cubic Ag12Al17 (I-43m) / r2SCAN meta-GGA / heat of formation: 0.08 eV/atom
orthorhombic Zn3In2As2Se2S (Imm2) / r2SCAN meta-GGA / heat of formation: -0.65 eV/atom